[r²SCAN] WMoS4, neutral S vacancy (next to 2 Mo and 1 W) in a sheet, 36-atom cell: VBM depth below vacuum = 5.9 eV
[PBE+D3(BJ)] monoclinic SnMoS4 (Cm), 2D sheet, 2-layer slab: cleavage energy Ecl = 0.5 J m⁻²